Computed values

Crystal & Case & Theory & Result \\
\hline
gaseous Hf(OMe)4(py) & name: tetramethoxo(pyridine)hafnium & ωB97M-V//ωB97X-D3(BJ) & O 2p share of the orbital emptied by vertical ionization 79 %; H 1s share of the orbital emptied by vertical ionization 13 %; C 2p share of the orbital emptied by vertical ionization 5 %; root-mean-square radius of the orbital emptied by vertical ionization 2.4 Å \\
gaseous WO2(OtBu)2 & name: bis(tert-butoxo)dioxotungsten & ωB97M-V//ωB97X-D3(BJ) & O 2p share of the orbital emptied by vertical ionization 97 %; root-mean-square radius of the orbital emptied by vertical ionization 1.7 Å \\
gaseous Hf(OMe)4(OMe2) & name: (dimethyl ether)tetramethoxohafnium & ωB97M-V//ωB97X-D3(BJ) & O 2p share of the orbital emptied by vertical ionization 79 %; H 1s share of the orbital emptied by vertical ionization 14 %; C 2p share of the orbital emptied by vertical ionization 5 %; root-mean-square radius of the orbital emptied by vertical ionization 2.3 Å \\